Relaxed structures from a DFT study of these cases:
- an N dangling bond (backed by two Ga and one Al) with Se in place of the N near the interface of SiO2 on the polar faces of Al0.25Ga0.75N
- an N dangling bond (backed by two Ga and one Al) near the interface of SiO2 on the polar faces of Al0.25Ga0.75N

They can include metastable forms and reference structures, such as a clean host or a free molecule. Learned potentials proposed many of the starting structures, and made any amorphous part.

A periodic cell (Al20Ga59H5N74O73SeSi33), relaxed in r2SCAN:
265
Lattice="11.4786 0 0 -0.4415 11.4701 0 0.8757 -0.6175 24.9292" pbc="T T T"
Se 1.077 3.396 0.212
N 8.489 7.182 0.494
N 2.317 8.795 0.455
N 4.621 11.056 0.595
N 9.361 4.173 0.688
N 3.329 5.753 0.712
N 0.143 6.494 0.707
N 5.439 7.946 0.692
N 1.88 0.355 0.848
N 6.232 4.894 0.752
N 10.751 9.571 0.842
N 7.77 10.317 0.848
N 10.355 1.088 0.919
N 7.252 1.892 0.871
N 4.207 2.668 0.978
Ga 10.279 7.738 1.237
Ga 4.095 9.291 1.224
Ga 3.736 0.836 1.306
Ga 8.008 5.419 1.261
Ga 1.922 7.017 1.277
Ga 7.22 8.517 1.318
Al 1.064 10.019 1.266
Ga 6.788 0.082 1.357
Ga 9.036 2.388 1.398
Ga 11.068 4.789 1.364
Al 5.037 6.197 1.378
Al 9.465 10.831 1.443
Al 0.57 1.507 1.498
Ga 5.963 3.162 1.517
Ga 2.936 4.007 1.454
N 10.275 7.723 3.221
N 4.112 9.223 3.231
N 1.106 9.971 3.199
N 6.779 0.087 3.31
N 3.727 0.848 3.288
N 0.63 1.622 3.338
N 8.986 2.402 3.349
N 11.168 4.695 3.292
N 8.037 5.452 3.253
N 5.014 6.222 3.284
N 1.977 7.005 3.267
N 7.164 8.483 3.268
N 9.445 10.789 3.318
N 5.927 3.205 3.429
N 2.833 3.997 3.373
Ga 1.964 0.307 3.893
Ga 10.319 1.115 3.947
Ga 1.041 3.431 3.92
Ga 9.388 4.206 3.935
Al 6.324 4.979 3.933
Al 3.273 5.754 3.924
Ga 0.169 6.49 3.887
Ga 8.519 7.224 3.905
Al 5.43 7.99 3.878
Al 2.388 8.755 3.889
Ga 10.788 9.5 3.872
Ga 7.662 10.271 3.928
Ga 4.578 11.017 3.923
Ga 7.223 1.869 3.977
Ga 4.14 2.64 3.955
N 1.946 0.336 5.834
N 6.331 4.976 5.828
N 3.24 5.758 5.823
N 5.421 8.027 5.79
N 2.41 8.738 5.818
N 10.782 9.513 5.821
N 10.324 1.111 5.877
N 7.2 1.837 5.913
N 4.123 2.646 5.893
N 1.002 3.444 5.862
N 9.447 4.214 5.88
N 0.192 6.453 5.858
N 8.53 7.247 5.859
N 7.629 10.309 5.885
N 4.606 11.007 5.892
Al 1.933 6.984 6.431
Al 6.771 0.087 6.494
Ga 3.707 0.838 6.489
Ga 0.625 1.625 6.474
Ga 8.988 2.398 6.469
Ga 5.906 3.187 6.497
Ga 2.786 3.957 6.457
Al 11.192 4.695 6.455
Ga 8.087 5.465 6.528
Ga 5.018 6.249 6.516
Ga 10.31 7.744 6.47
Ga 7.182 8.507 6.509
Al 4.147 9.255 6.461
Ga 1.063 10.029 6.469
Ga 9.438 10.778 6.461
N 11.192 4.668 8.341
N 1.936 6.963 8.332
N 6.768 0.107 8.391
N 3.68 0.886 8.443
N 0.659 1.578 8.42
N 8.985 2.385 8.387
N 2.817 3.919 8.394
N 10.286 7.772 8.418
N 4.185 9.232 8.377
N 1.075 10.095 8.434
N 9.448 10.767 8.397
N 5.873 3.228 8.451
N 8.044 5.445 8.48
N 5.067 6.247 8.51
N 7.141 8.482 8.474
Al 4.123 2.677 8.948
Ga 2.388 8.759 8.931
Ga 10.319 1.103 8.983
Ga 7.215 1.909 9.034
Ga 1.039 3.391 9.044
Ga 9.426 4.167 9.027
Ga 3.28 5.684 9.04
Ga 0.127 6.463 8.951
Ga 7.667 10.283 9.014
Ga 4.568 11.044 9.039
Al 1.965 0.371 9.059
Al 6.328 4.951 9.143
Ga 8.524 7.242 9.116
Ga 10.787 9.538 9.09
Al 5.429 8.009 9.163
N 4.092 2.73 10.784
N 10.309 1.12 10.888
N 9.441 4.104 10.938
N 0.161 6.489 10.876
N 2.369 8.687 10.867
N 7.702 10.291 10.932
N 1.999 0.392 11.009
N 7.262 1.916 10.985
N 0.999 3.309 10.99
N 3.209 5.721 11.027
N 4.539 11.025 11.028
N 6.322 4.933 11.104
N 8.545 7.245 11.057
N 10.837 9.58 11.089
Al 1.882 6.954 11.201
N 5.35 8.08 11.156
Ga 6.801 0.114 11.532
Ga 3.812 1.005 11.523
Ga 11.206 4.673 11.53
Ga 9.442 10.832 11.549
Al 0.558 1.54 11.573
Al 9.028 2.369 11.566
Ga 5.826 3.083 11.585
Ga 1.188 10.055 11.594
Ga 2.755 3.892 11.662
Ga 8.168 5.408 11.669
Ga 7.226 8.54 11.698
Al 3.95 9.338 11.668
Ga 4.981 6.215 11.809
Ga 10.339 7.741 11.754
O 5.069 1.968 13.034
O 2.669 9.765 13.114
O 11.718 0.952 13.191
H 2.8 3.78 13.18
O 6.95 -0.064 13.303
O 9.313 2.129 13.259
O 11.396 5.139 13.27
H 10.548 7.855 13.268
O 8.698 5.254 13.384
O 7.53 8.912 13.468
O 4.986 6.029 13.635
O 9.092 11.033 13.752
Si 10.3 1.079 13.971
Si 7.505 10.407 14.053
Si 10.088 5.236 14.195
Si 5.202 2.271 14.644
O 3.266 7.698 14.597
Si 3.001 9.282 14.683
O 6.38 3.413 14.76
O 4.397 10.04 14.908
Si 4.13 6.36 14.961
O 3.728 2.718 15.14
O 10.153 3.998 15.227
O 2.987 5.233 15.247
O 10.099 6.55 15.179
O 10.626 1.455 15.507
O 5.609 1.018 15.566
O 6.92 10.475 15.573
O 1.15 3.236 15.686
Si 2.685 3.747 15.822
O 1.889 9.544 15.825
O 7.746 5.596 15.885
Si 5.372 10.916 15.859
Si 11.064 2.953 16.02
Si 7.115 4.081 16.056
O 5.027 6.6 16.332
Si 8.943 6.672 16.285
O 8.635 8.271 16.514
O 10.919 9.664 16.644
O 8.125 3.015 16.735
O 5.908 4.281 17.127
Si 0.963 9.387 17.166
Si 9.47 9.397 17.348
O 4.872 10.569 17.347
O 2.976 3.772 17.39
O 10.614 3.067 17.584
O 8.614 10.751 17.625
Si 5.57 5.773 17.658
O 9.453 6.181 17.744
O 1.049 7.917 17.892
Si 9.055 2.972 18.076
O 1.439 10.515 18.25
O 6.901 6.287 18.483
Si 3.116 4.604 18.747
O 4.369 5.638 18.721
O 9.869 8.911 18.846
Si 5.365 -0.46 18.903
O 8.866 1.594 18.874
Si 8.41 5.785 18.921
Si 8.468 0.041 18.957
O 1.803 5.527 18.958
O 4.486 0.891 19.12
O 8.557 4.171 19.063
O 6.895 -0.076 19.161
Si 1.36 7.054 19.259
Si 1.687 -0.387 19.775
O 3.38 3.43 19.813
O 4.448 9.718 19.779
O 2.095 1.166 19.962
O 2.591 7.806 19.982
Si 3.573 1.851 20.08
Si 9.948 9.84 20.185
O 11.189 10.862 20.184
O 8.883 6.501 20.285
O 11.557 6.884 20.259
O 8.654 10.788 20.267
Si 3.269 9.085 20.701
O 2.152 10.251 20.82
Si 10.171 7.126 21.05
O 10.03 8.717 21.322
O 4.319 1.893 21.509
O 5.766 -0.258 22.09
O 3.666 8.601 22.203
Si 5.227 1.16 22.6
O 10.089 6.468 22.559
O 5.345 4.196 23.226
O 1.533 7.329 23.236
O 6.164 8.655 23.157
O 1.53 0.66 23.29
O 11.43 4.336 23.259
O 2.774 4.844 23.251
O 6.428 1.934 23.375
O 10.244 1.919 23.407
O 8.76 4.071 23.362
O 7.403 6.251 23.404
O 4.704 6.643 23.542
Si 2.745 8.321 23.532
Ga 6.011 10.388 23.532
O 8.197 -0.547 23.58
O 8.714 8.331 23.572
O 10.321 10.325 23.61
Ga 7.006 3.712 23.727
Ga 1.172 5.593 23.671
Si 8.957 6.752 23.68
O 2.087 9.8 23.68
O 4.121 0.657 23.756
Si 10.201 3.47 23.791
Si 4.214 5.113 23.829
Si 6.175 7.258 23.842
Ga 11.303 0.558 23.852
Si 2.722 -0.109 23.997
Si 8.85 9.858 24.003
H 11.57 9.042 24.749
H 8.083 1.248 24.775
H 5.16 2.1 24.891

A periodic cell (Al20Ga59H5N74O73SeSi33), relaxed in HSE06:
265
Lattice="11.4786 0 0 -0.4415 11.4701 0 0.8757 -0.6175 24.9292" pbc="T T T"
Se 1.081 3.393 0.214
N 8.495 7.187 0.493
N 2.328 8.795 0.464
N 4.625 11.059 0.605
N 9.366 4.177 0.694
N 3.337 5.753 0.714
N 0.151 6.495 0.715
N 5.443 7.948 0.699
N 6.236 4.894 0.755
N 10.758 9.572 0.846
N 1.888 0.357 0.858
N 10.358 1.093 0.926
N 7.256 1.895 0.879
N 7.774 10.315 0.86
N 4.213 2.666 0.982
Ga 10.286 7.74 1.238
Ga 4.101 9.293 1.229
Ga 3.743 0.838 1.316
Ga 8.012 5.423 1.258
Ga 1.931 7.019 1.28
Ga 7.224 8.515 1.319
Al 1.072 10.019 1.265
Ga 6.794 0.085 1.363
Ga 9.039 2.392 1.402
Ga 11.073 4.79 1.366
Al 5.043 6.197 1.38
Al 9.472 10.833 1.443
Al 0.573 1.506 1.501
Ga 5.966 3.165 1.52
Ga 2.945 4.007 1.452
N 8.041 5.453 3.249
N 10.278 7.722 3.22
N 4.116 9.224 3.232
N 1.111 9.969 3.199
N 6.782 0.088 3.313
N 3.732 0.848 3.293
N 0.635 1.622 3.338
N 11.171 4.696 3.292
N 5.017 6.222 3.284
N 1.981 7.005 3.267
N 7.168 8.483 3.268
N 9.449 10.788 3.317
N 8.99 2.404 3.35
N 5.931 3.206 3.43
N 2.836 3.998 3.37
Ga 1.968 0.306 3.888
Ga 10.322 1.115 3.941
Ga 1.044 3.433 3.914
Ga 9.391 4.207 3.931
Al 6.329 4.979 3.93
Al 3.276 5.755 3.922
Ga 0.173 6.489 3.884
Ga 8.521 7.223 3.903
Al 5.433 7.99 3.875
Al 2.393 8.753 3.887
Ga 10.792 9.499 3.866
Ga 7.665 10.271 3.923
Ga 4.582 11.017 3.923
Ga 7.227 1.869 3.976
Ga 4.143 2.643 3.953
N 1.948 0.335 5.828
N 6.334 4.975 5.823
N 3.243 5.756 5.819
N 5.424 8.025 5.784
N 2.412 8.737 5.814
N 10.784 9.511 5.814
N 10.326 1.11 5.87
N 7.202 1.837 5.909
N 4.124 2.645 5.889
N 1.004 3.442 5.855
N 9.448 4.213 5.874
N 0.194 6.452 5.853
N 8.531 7.246 5.854
N 7.631 10.308 5.879
N 4.607 11.007 5.888
Ga 2.787 3.955 6.448
Al 11.194 4.693 6.445
Al 1.936 6.982 6.424
Al 6.774 0.085 6.486
Ga 3.708 0.837 6.481
Ga 0.627 1.623 6.464
Ga 8.991 2.396 6.46
Ga 5.907 3.187 6.488
Ga 8.088 5.464 6.519
Ga 5.021 6.248 6.506
Ga 10.311 7.744 6.462
Ga 7.183 8.506 6.5
Al 4.151 9.253 6.451
Ga 1.064 10.028 6.458
Ga 9.44 10.777 6.451
N 11.193 4.664 8.33
N 1.938 6.96 8.325
N 6.768 0.106 8.381
N 3.68 0.883 8.433
N 0.658 1.577 8.408
N 8.986 2.383 8.376
N 5.874 3.227 8.441
N 2.816 3.917 8.383
N 10.285 7.77 8.406
N 4.186 9.23 8.364
N 1.074 10.092 8.421
N 9.447 10.764 8.385
N 8.044 5.443 8.469
N 5.069 6.245 8.496
N 7.142 8.48 8.463
Al 4.123 2.675 8.934
Ga 0.125 6.459 8.933
Ga 2.39 8.76 8.913
Al 1.963 0.368 9.042
Ga 10.319 1.099 8.967
Ga 7.215 1.908 9.019
Ga 1.04 3.388 9.03
Ga 9.425 4.164 9.013
Ga 3.284 5.681 9.025
Ga 7.666 10.281 9
Ga 4.569 11.039 9.022
Al 6.328 4.95 9.134
Ga 8.522 7.239 9.103
Al 5.43 8.007 9.15
Ga 10.786 9.535 9.076
N 4.092 2.725 10.769
N 2.366 8.686 10.847
N 10.306 1.114 10.868
N 9.44 4.104 10.922
N 0.162 6.485 10.856
N 7.701 10.291 10.915
N 1.997 0.386 10.993
N 7.26 1.914 10.966
N 0.996 3.307 10.975
N 3.209 5.721 11.007
N 8.541 7.242 11.042
N 4.536 11.021 11.009
N 6.319 4.93 11.094
N 5.349 8.078 11.139
N 10.835 9.578 11.073
Al 1.882 6.951 11.162
Ga 6.8 0.111 11.512
Ga 3.806 0.998 11.486
Al 0.553 1.537 11.549
Al 9.029 2.367 11.541
Ga 11.203 4.671 11.516
Ga 9.44 10.831 11.536
Ga 5.825 3.08 11.569
Ga 2.753 3.89 11.64
Ga 1.184 10.048 11.566
Ga 8.166 5.405 11.656
Ga 10.339 7.736 11.733
Ga 7.225 8.541 11.678
Al 3.947 9.332 11.65
Ga 4.976 6.215 11.794
O 5.074 1.992 13.024
O 2.685 9.728 13.102
O 11.714 0.941 13.162
O 9.32 2.132 13.231
H 2.805 3.781 13.163
O 6.938 -0.07 13.28
O 11.38 5.147 13.251
H 10.549 7.847 13.251
O 8.694 5.25 13.371
O 7.528 8.92 13.445
O 4.972 6.053 13.621
O 9.082 11.041 13.717
Si 10.3 1.08 13.941
Si 7.498 10.411 14.028
Si 10.08 5.236 14.182
Si 5.201 2.275 14.634
O 3.268 7.695 14.643
Si 2.999 9.275 14.683
O 6.372 3.417 14.772
O 4.381 10.048 14.921
Si 4.132 6.353 14.961
O 3.726 2.71 15.136
O 10.164 3.999 15.212
O 2.993 5.22 15.228
O 10.084 6.546 15.169
O 5.609 1.017 15.546
O 10.631 1.456 15.473
O 6.917 10.478 15.547
O 1.154 3.227 15.677
Si 2.685 3.742 15.812
O 1.87 9.544 15.807
Si 5.374 10.921 15.848
O 7.742 5.585 15.887
Si 11.068 2.946 15.999
Si 7.115 4.072 16.065
O 5.035 6.565 16.331
Si 8.937 6.661 16.282
O 8.631 8.257 16.518
O 10.909 9.65 16.643
O 8.135 3.011 16.728
O 5.924 4.261 17.148
Si 0.956 9.382 17.155
Si 9.464 9.385 17.348
O 4.901 10.583 17.345
O 2.97 3.783 17.379
O 10.619 3.048 17.563
O 8.602 10.734 17.626
Si 5.576 5.754 17.664
O 9.451 6.168 17.736
O 1.056 7.919 17.892
Si 9.065 2.961 18.064
O 1.429 10.516 18.231
O 6.905 6.269 18.489
Si 3.115 4.599 18.741
O 4.373 5.624 18.723
O 9.867 8.907 18.844
Si 5.377 -0.461 18.903
O 8.872 1.583 18.859
Si 8.416 5.768 18.916
Si 8.471 0.034 18.954
O 1.808 5.526 18.961
O 4.496 0.886 19.121
O 8.574 4.157 19.056
O 6.902 -0.08 19.179
Si 1.365 7.053 19.255
Si 1.69 -0.396 19.758
O 3.376 3.417 19.797
O 4.453 9.717 19.772
O 2.103 1.153 19.951
O 2.601 7.798 19.973
Si 3.577 1.842 20.072
Si 9.951 9.837 20.177
O 11.196 10.85 20.176
O 8.896 6.486 20.275
O 11.564 6.89 20.258
O 8.667 10.792 20.262
Si 3.273 9.078 20.69
O 2.153 10.237 20.796
Si 10.172 7.124 21.042
O 10.025 8.714 21.313
O 4.318 1.891 21.503
O 5.773 -0.243 22.111
O 3.665 8.601 22.194
Si 5.221 1.17 22.605
O 10.08 6.478 22.555
O 5.368 4.241 23.215
O 6.16 8.663 23.177
O 1.533 0.649 23.31
O 11.431 4.352 23.272
O 2.788 4.834 23.267
O 1.56 7.323 23.252
O 10.259 1.931 23.414
O 6.408 1.957 23.381
O 8.767 4.077 23.375
O 7.403 6.262 23.411
Si 2.768 8.317 23.538
Ga 6.016 10.396 23.545
O 8.201 -0.544 23.604
O 4.695 6.663 23.56
O 8.71 8.338 23.58
O 10.32 10.328 23.637
Ga 7.011 3.723 23.727
Ga 1.191 5.59 23.681
Si 8.956 6.76 23.681
O 2.116 9.798 23.697
O 4.118 0.669 23.759
Si 10.208 3.479 23.799
Si 4.225 5.125 23.834
Ga 11.305 0.561 23.86
Si 6.176 7.264 23.853
Si 2.73 -0.109 24.01
Si 8.851 9.859 24.02
H 8.089 1.247 24.786
H 11.577 9.05 24.755
H 5.173 2.089 24.896

A periodic cell (Al20Ga59H5N74O73SeSi33, charge +1, net moment 1 μB), relaxed in HSE06:
265
Lattice="11.4786 0 0 -0.4415 11.4701 0 0.8757 -0.6175 24.9292" pbc="T T T"
Se 1.067 3.363 0.154
N 2.296 8.835 0.431
N 8.495 7.184 0.483
N 4.639 11.056 0.593
N 9.339 4.164 0.673
N 6.221 4.893 0.735
N 3.314 5.751 0.683
N 0.147 6.484 0.684
N 5.436 7.949 0.68
N 7.786 10.314 0.845
N 1.914 0.353 0.893
N 10.351 1.092 0.943
N 7.26 1.888 0.872
N 10.761 9.577 0.857
N 4.235 2.645 0.961
Ga 10.275 7.744 1.238
Ga 4.099 9.297 1.212
Ga 10.993 4.828 1.348
Ga 7.99 5.43 1.25
Ga 1.92 7.031 1.258
Ga 7.22 8.515 1.311
Al 1.066 10.017 1.316
Ga 6.803 0.076 1.362
Ga 3.781 0.824 1.352
Ga 9.024 2.39 1.427
Ga 3.016 4.002 1.423
Al 5.036 6.204 1.362
Al 0.568 1.477 1.531
Ga 5.982 3.165 1.516
Al 9.466 10.824 1.467
N 11.174 4.682 3.249
N 8.039 5.448 3.235
N 1.977 7.006 3.24
N 10.277 7.715 3.21
N 4.111 9.221 3.214
N 1.108 9.968 3.218
N 6.784 0.083 3.307
N 3.738 0.843 3.304
N 0.634 1.617 3.346
N 2.827 3.988 3.324
N 5.011 6.216 3.263
N 7.165 8.479 3.256
N 9.448 10.783 3.328
N 8.987 2.398 3.357
N 5.93 3.204 3.42
Ga 1.974 0.303 3.912
Ga 1.043 3.428 3.917
Ga 9.385 4.203 3.936
Al 6.325 4.978 3.929
Al 3.271 5.754 3.906
Ga 0.175 6.486 3.877
Ga 8.516 7.22 3.903
Al 5.429 7.986 3.869
Al 2.396 8.748 3.893
Ga 10.787 9.49 3.885
Ga 7.66 10.264 3.935
Ga 4.589 11.006 3.934
Ga 10.317 1.109 3.962
Ga 7.22 1.863 3.985
Ga 4.148 2.639 3.958
N 1.949 0.331 5.836
N 1.004 3.441 5.845
N 6.333 4.972 5.816
N 3.239 5.748 5.798
N 0.193 6.444 5.836
N 8.531 7.242 5.847
N 5.422 8.021 5.775
N 2.413 8.73 5.809
N 10.784 9.505 5.82
N 10.326 1.105 5.878
N 7.2 1.833 5.909
N 4.122 2.645 5.883
N 9.451 4.211 5.867
N 7.631 10.303 5.88
N 4.608 11.001 5.888
Al 1.937 6.975 6.423
Al 6.774 0.08 6.497
Ga 3.711 0.835 6.492
Ga 0.627 1.62 6.477
Ga 8.989 2.393 6.47
Ga 5.906 3.186 6.496
Ga 2.786 3.954 6.456
Al 11.195 4.689 6.452
Ga 8.086 5.462 6.523
Ga 5.018 6.244 6.506
Ga 10.31 7.736 6.469
Ga 7.18 8.501 6.506
Al 4.151 9.246 6.459
Ga 1.065 10.021 6.471
Ga 9.439 10.771 6.465
N 11.194 4.66 8.329
N 1.938 6.955 8.316
N 6.769 0.102 8.385
N 3.682 0.88 8.434
N 0.66 1.574 8.412
N 8.986 2.38 8.379
N 5.873 3.223 8.441
N 2.817 3.914 8.383
N 10.288 7.764 8.407
N 4.187 9.226 8.366
N 1.077 10.087 8.425
N 9.449 10.759 8.391
N 8.044 5.438 8.466
N 5.067 6.241 8.491
N 7.143 8.475 8.462
Al 4.124 2.672 8.943
Ga 0.129 6.455 8.942
Ga 2.391 8.752 8.922
Ga 10.319 1.095 8.978
Ga 7.216 1.905 9.029
Ga 1.04 3.385 9.041
Ga 9.426 4.161 9.02
Ga 3.283 5.679 9.033
Ga 7.668 10.276 9.011
Ga 4.57 11.036 9.034
Al 1.966 0.364 9.054
Al 6.328 4.947 9.139
Ga 8.523 7.234 9.11
Ga 10.788 9.531 9.089
Al 5.431 8.002 9.155
N 4.093 2.723 10.774
N 10.308 1.11 10.875
N 9.442 4.1 10.925
N 0.165 6.481 10.86
N 2.367 8.68 10.852
N 7.704 10.287 10.921
N 2.002 0.384 10.999
N 7.261 1.911 10.972
N 0.998 3.303 10.979
N 3.209 5.717 11.009
N 8.544 7.238 11.044
N 4.538 11.018 11.014
N 6.321 4.927 11.094
N 5.351 8.073 11.139
N 10.838 9.576 11.08
Al 1.883 6.947 11.186
Ga 6.802 0.107 11.52
Ga 3.813 0.998 11.507
Al 9.031 2.364 11.55
Ga 11.204 4.666 11.524
Al 0.556 1.532 11.557
Ga 5.826 3.077 11.577
Ga 2.755 3.887 11.647
Ga 1.189 10.046 11.58
Ga 9.442 10.827 11.554
Ga 8.168 5.402 11.662
Ga 10.341 7.733 11.741
Ga 7.226 8.537 11.685
Al 3.95 9.329 11.654
Ga 4.979 6.212 11.798
O 5.068 1.98 13.026
O 2.684 9.731 13.102
O 11.717 0.931 13.167
O 9.325 2.128 13.237
H 2.807 3.778 13.17
O 6.939 -0.076 13.287
O 11.386 5.145 13.255
H 10.554 7.844 13.259
O 8.699 5.242 13.373
O 7.531 8.914 13.449
O 4.974 6.045 13.621
O 9.084 11.036 13.716
Si 10.304 1.075 13.948
Si 7.5 10.405 14.034
Si 10.085 5.231 14.188
Si 5.198 2.265 14.639
O 3.262 7.687 14.629
Si 3.001 9.269 14.681
O 6.373 3.405 14.771
O 4.387 10.033 14.921
Si 4.131 6.351 14.96
O 3.726 2.705 15.14
O 10.167 3.995 15.217
O 2.996 5.216 15.232
O 10.085 6.544 15.169
O 5.604 1.006 15.55
O 10.634 1.45 15.48
O 6.92 10.472 15.553
O 1.156 3.222 15.684
Si 2.686 3.738 15.817
O 1.875 9.542 15.807
Si 5.374 10.911 15.849
O 7.743 5.58 15.887
Si 11.07 2.942 16.006
Si 7.114 4.067 16.062
O 5.035 6.571 16.327
Si 8.937 6.657 16.282
O 8.631 8.253 16.52
O 10.911 9.643 16.641
O 8.133 3.008 16.732
O 5.921 4.264 17.143
Si 0.959 9.385 17.15
Si 9.465 9.381 17.345
O 4.899 10.572 17.348
O 2.971 3.781 17.385
O 10.619 3.044 17.569
O 8.605 10.73 17.63
Si 5.581 5.759 17.656
O 9.454 6.167 17.737
O 1.076 7.932 17.905
Si 9.064 2.96 18.066
O 1.424 10.531 18.221
O 6.908 6.27 18.487
Si 3.125 4.605 18.739
O 4.38 5.632 18.721
O 9.875 8.907 18.844
Si 5.378 -0.462 18.899
O 8.869 1.582 18.865
Si 8.417 5.766 18.913
Si 8.47 0.033 18.953
O 1.82 5.533 18.971
O 4.492 0.885 19.118
O 8.575 4.156 19.061
O 6.901 -0.081 19.184
Si 1.378 7.058 19.262
Si 1.682 -0.38 19.741
O 3.39 3.426 19.803
O 4.451 9.725 19.788
O 2.097 1.168 19.956
O 2.601 7.802 20.011
Si 3.578 1.849 20.059
Si 9.952 9.84 20.172
O 11.193 10.862 20.182
O 8.897 6.487 20.275
O 11.573 6.889 20.261
O 8.664 10.789 20.265
Si 3.264 9.1 20.698
O 2.143 10.26 20.791
Si 10.177 7.128 21.027
O 10.034 8.717 21.311
O 4.307 1.882 21.504
O 5.786 -0.244 22.103
O 3.627 8.662 22.234
O 10.097 6.473 22.547
Si 5.239 1.172 22.582
O 5.333 4.205 23.205
O 2.761 4.871 23.246
O 6.183 8.665 23.156
O 11.437 4.34 23.28
O 1.488 7.387 23.261
O 10.256 1.938 23.375
O 6.423 1.955 23.368
O 8.755 4.081 23.352
O 7.415 6.265 23.4
O 4.718 6.653 23.529
Si 2.679 8.402 23.533
Ga 6.046 10.396 23.525
O 8.232 -0.54 23.59
O 1.568 0.898 23.562
Ga 1.16 5.633 23.634
O 8.741 8.341 23.57
O 1.996 9.897 23.642
O 10.355 10.341 23.617
Ga 6.997 3.729 23.702
Si 8.968 6.76 23.665
O 4.139 0.672 23.757
Si 10.189 3.484 23.774
Si 4.213 5.135 23.794
Si 6.183 7.266 23.83
Ga 11.246 0.576 23.907
Si 8.877 9.859 24.005
Si 2.771 -0.076 24.081
H 8.094 1.244 24.778
H 11.588 9.059 24.766
H 5.219 2.05 24.876
